Calculated properties

compound	symmetry	case	functional	remark	result
HfO2	Pca2_1, #29	lanthanum replacing hafnium, +1 charge state, S = 1, near-C1 symmetry	HSE	a lower, rearranged state exists; the defect's images may have set the spin's place; the electron may be partly the host's own	total net spin on hafnium atoms -0.06 electrons; total net spin on lanthanum atoms 0.04 electrons; total net spin on oxygen atoms 2.02 electrons
hexagonal La2O3	P-3m1, #164	lanthanum vacancy defect complexed with hafnium replacing lanthanum, defect charge -1, electron spin 1/2, point symmetry ~C1	DD-PBE0 on HSE06 geometries	this charge is never the stable one; not fully relaxed	total net spin on hafnium atoms -0.01 electrons; total net spin on lanthanum atoms -0.01 electrons; total net spin on oxygen atoms 1.02 electrons
hafnon (HfSiO4)	-	yttrium replacing hafnium complexed with phosphorus replacing silicon, q = +1, S = 1/2, approximate Cs symmetry	DD-PBE0 on HSE06 geometries	-	total net spin on hafnium atoms -0.01 electrons; total net spin on oxygen atoms 1.04 electrons; total net spin on phosphorus atoms 0.00 electrons; total net spin on silicon atoms -0.02 electrons; total net spin on yttrium atoms -0.01 electrons
ordered Hf0.5Zr0.5O2	Pc, #7	tungsten replacing hafnium complexed with lanthanum replacing hafnium, polar orthorhombic phase, alternating Hf/Zr (001) layers, charge state -2, S = 3/2, approximately C1 symmetry	DD-PBE0 on HSE06 geometries	-	total net spin on hafnium atoms 0.03 electrons; total net spin on lanthanum atoms 0.01 electrons; total net spin on oxygen atoms 0.64 electrons; total net spin on tungsten atoms 2.17 electrons; total net spin on zirconium atoms 0.16 electrons